crystal & case & method & remark & activation barrier with respect to the separately adsorbed reactants [eV] \\
\hline
the reaction Mo((CH3)3CN)2Cl2* + O* → Mo(CH3C(CH2)(CH3)N)((CH3)3CN)Cl2* + OH* on Mo(110) precovered with 9.1 O per nm² & 1.75 nm² cell & rev-vdW-DF2 & this method missed its lab check on clean surfaces' barriers; an adsorbed state may be short-lived; it may split as it lands & 1.68 \\
the reaction WH2Cp2* + H* → WHCp2* + H2* on W(110) & - & RPBE//rev-vdW-DF2 & an adsorbate's ring lies on the surface, and has nearly left its metal; the barrier may be far too high, as the path may not begin at the reactant's lowest pose & 1.88 \\
reaction Pt(MeCp)(CH3)3* + O* → Pt(CH3)3* + cyclo[C(CH3)(O)CHCHCHCH]* on Pt(111) & - & rev-vdW-DF2 & this method missed its lab check; only an estimate, as no saddle converged & 0.76 \\
the reaction Rh(acac)(cod)* + O* → Rh(cyclo[CH2CH2CHCHCH2CHCHCH])(acac)* + OH* on Rh(211) precovered with 7.9 O per nm² & 1.78 nm² cell, acac: acetylacetonate, cod: 1,5-cyclooctadiene & RPBE//rev-vdW-DF2 & the surface itself rearranges; the layer rearranges into a higher form than its reference, and a lower one may exist & 1.88 \\
reaction Ru(CH3)Cp(CO)2* + O* → Ru(CH2)Cp(CO)2* + OH* on Ru(0001) precovered with 10.1 O per nm² & 1.59 nm² cell & rev-vdW-DF2 & this method missed its lab check on clean surfaces' barriers; the barrier may be too high, as the path starts above the reactants' lowest state & 1.83 \\
elementary step RuCl2(CO)3* + AlCl2* → RuCl(CO)3* + AlCl3* on Al/Ru-terminated RuAl(110) & - & optB88-vdW//rev-vdW-DF2 & the same calculation in rev-vdW-DF2 missed its lab check; the saddle has no imaginary mode on a rigid slab & 0.24 \\
reaction H2O* + O* → 2 OH* on Al/Cu-terminated θ-CuAl2(101) & - & RPBE//rev-vdW-DF2 & - & 0.24 \\
the reaction Pt(CH3)3(Cp)* + H* → Pt(CH3)3* + CpH* on Si-terminated PtSi(011) (axes b < a < c) precovered with 2.5 H per nm² & 1.58 nm² cell & rev-vdW-DF2 & this method missed its lab check on clean surfaces' barriers; the path may rise further; only an estimate, as no saddle converged & 1.20 \\